crystal; symmetry; system; theory; remark; result
(110)-oriented AlCoHfIr surface; F-43m; film 6.5 angstroms in thickness; LDA; doubtful: it includes the strain energy of another functional's geometry; surface formation energy 2.2 J/m²
(001)-oriented Ge3Ni2Zr surface; I4/mmm; film 11.9 angstroms in thickness; HSE06; doubtful: it includes the strain energy of another functional's geometry; surface formation energy 1.5 J/m²
Al16Ir7Ti6; Fm-3m; substitutional Ta on the Ti site, 1 out of 6; r²SCAN; -; density of states within about 0.4 eV of the Fermi energy 0.421 states/eV per atom
(100)-oriented BFeSr surface; P4/nmm; film 5.5 angstroms in thickness; optB88-vdW; -; computed VBM–CBM gap 0.0 eV
(11-20)-oriented Ba2IrNiZn6 surface; R-3m; film 6.6 angstroms in thickness; HSE06; -; density of states within about 0.2 eV of the Fermi energy 0.441 states/eV per atom
LiAuH2; R-3m; (11-20) surface, 11.0 Å film; LDA; -; E_vac − E_VBM 5.1 eV
BaF5Y; C2/c; substitutional Se on the F site (2-fold site), 1 out of 20; HSE12; -; "computed widest gap in the density of states around EF 3.982 eV; computed HOMO-LUMO gap 2.444 eV; net spin magnetization integrated over the cell 1 μB; largest atomic spin magnetic moment 0.545 μB"
Al2Ga3In2P7; R3m; substitutional Ge on the Al site (site 1 of 2), doped with 16.7% germanium; r²SCAN; doubtful; "net spin magnetization integrated over the cell 0.250 μB; largest atomic spin magnetic moment 0.039 μB"
InTe4Y5; -; thin film exposing the (001) face, around 9 Å in thickness, indices relative to the ordered structure's axes; PBEsol; -; density of states within about 0.2 eV of the Fermi energy 0.436 states/eV per atom
(010)-oriented CaN6Zr5 surface; C2/m; film 9.7 angstroms in thickness; r²SCAN+SOC; doubtful: it includes the strain energy of another functional's geometry; surface formation energy 3.2 J/m²
(010)-oriented Al3CoCuRh surface; Amm2; film 8.3 angstroms in thickness; HSE06; -; workfunction 4.8 eV
GeO2; Pnma; (100) surface, 7.2 Å film; PBEsol; -; E_vac − E_VBM 6.5 eV
PtCu3; I4/mmm; -; MEAM (force field); -; V/N 13 Å³/atom
AgIn2MnSe4; I-42m; -; vdW-DF2; -; "density of states within about 0.4 eV of the Fermi energy 0.310 states/eV per atom; spin polarization P close to the Fermi level -51.20 %; largest atomic spin magnetic moment 4.213 μB"
CuAlSSe; Cc; -; HLE16; -; "ε∞ (isotropic average) 5.024; directionally averaged long-wavelength refractive index 2.241"
Ag2GeSSe2; Cmc21; (100) surface, 12.1 Å film; r²SCAN; -; surface formation energy 0.1 J/m²
CrF6GaIn; C2; neutral F self-interstitial, 27 atoms per supercell; HSE06; -; "computed widest gap in the density of states around EF 3.334 eV; computed HOMO-LUMO gap 3.334 eV; net spin magnetization integrated over the cell 11 μB; largest atomic spin magnetic moment 3.318 μB"
Al3Ca4Si; Pmm2; substitutional Zn on the Si site, 1 out of 4; r²SCAN+SOC; doubtful: it includes the strain energy of another functional's geometry; ΔE_sub 0.8 eV
CaAgSb; Pnma; (010) surface, 9.1 Å film; r²SCAN; doubtful: it includes the strain energy of another functional's geometry; surface formation energy 0.8 J/m²
Au2Ag; Pnma; -; r²SCAN+SOC; -; density of states within about 0.4 eV of the Fermi energy 0.268 states/eV per atom
Br2FKSn; P21/m; -; vdW-DF2; -; computed Eg^dir 2.927 eV
(11-20)-oriented IrMgO6Sr surface; P312; film 5.2 angstroms in thickness; r²SCAN; -; density of states within about 0.2 eV of the Fermi energy 0.425 states/eV per atom
Cd3Se4Zn; Amm2; neutral Se monovacancy (next to 2 Cd and 2 Zn), 32-atom supercell, referenced to the pure elements; r²SCAN; -; formation enthalpy 3.2 eV
Co5PtAl6; Cmmm; neutral Co vacancy (site 2 of 3), 36-atom cell; EV93; -; "density of states within about 0.4 eV of the Fermi energy 0.478 states/eV per atom; spin polarization P close to the Fermi level 11.84 %; net spin magnetization integrated over the cell 1.536 μB; largest atomic spin magnetic moment 0.337 μB"